Computed values

| compound | space group | case | theory | result |
|---|---|---|---|---|
| Rh5Ge3 | Pbam | - | r2SCAN | density of states within about 0.4 eV of the Fermi level 0.505 states/eV per atom |
| TiCu₇Al₅ | C2 | neutral aluminum monovacancy (V_Al) (next to 5 Al, 8 Cu and 1 Ti), 26 atoms per supercell | HISS | density of states within about 0.4 eV of the Fermi level 0.291 states/eV per atom |
| La₈As₅S₃ | R3̄m | - | r2SCAN | density of states within about 0.4 eV of the Fermi level 0.342 states/eV per atom; shear modulus (Hill average) 44.19 GPa; Young's modulus (Hill average) 110.5 GPa; elastic constant C11 130.2 GPa; elastic constant C12 39.64 GPa; elastic constant C13 53.11 GPa |
| 6R-TaSe₂ | - | selenium-site tin (Sn_Se) (site 4 of 4), 25% Sn-doped | r²SCAN+rVV10 | density of states within about 0.4 eV of the Fermi level 0.456 states/eV per atom |
| PdCu₄Sb | F4̄3m | copper-site lithium (Li_Cu), sublattice concentration 1/16 | r2SCAN | density of states within about 0.4 eV of the Fermi level 0.398 states/eV per atom |
| NbSi₄C₅ | P3m1 | neutral carbon monovacancy (V_C) (site 5 of 5), 70 atoms per supercell | LDA | density of states within about 0.4 eV of the Fermi level 0.279 states/eV per atom |
| RaPtBiO₆ | P312 | neutral oxygen monovacancy (V_O), 27 atoms per supercell | r2SCAN | density of states within about 0.4 eV of the Fermi level 0.526 states/eV per atom |
| TiSnTaS6 | Cm | - | HISS | density of states within about 0.4 eV of the Fermi level 0.229 states/eV per atom |
| ZrMnP | Pnma | Hf substituting for Zr, 12.5% Hf | PBEsol | density of states within about 0.4 eV of the Fermi level 0.543 states/eV per atom; spin polarisation near the Fermi level -22.30 %; net spin moment of the cell 14.87 μB; largest spin moment on one atom 1.883 μB |
| Ti₄BiN₂S | P6̄m2 | neutral titanium monovacancy (V_Ti) (site 2 of 2), 32 atoms per supercell | r2SCAN | density of states within about 0.4 eV of the Fermi level 0.519 states/eV per atom |
| Sc6Te3SeS2 | C2/m | - | vdW-DF2 | density of states within about 0.4 eV of the Fermi level 0.535 states/eV per atom |
| Y₃NiLiCuAl₃ | P6̄2c | - | PBEsol | density of states within about 0.4 eV of the Fermi level 0.792 states/eV per atom; energy of mixing from Y3NiCu2Al3 and Y3NiLi2Al3 in the P-62m structure 7.754 meV/atom |